| Crystal | Symmetry | Theory | Result |
|---|---|---|---|
| MoZr3Nb2N6 | P-6m2 | DFT-PBEsol | elastic constant C33 571.3 GPa; elastic constant C44 138.5 GPa; Poisson's ratio (Hill average) 0.275; longitudinal speed of sound in a polycrystal 7.971 km/s; transverse speed of sound in a polycrystal 4.444 km/s; elastic Debye temperature 663.8 K |
| K2CdGeS4 | C2 | SG4 | mean electronic relative permittivity 4.564; long-wavelength refractive index (mean over directions) 2.136 |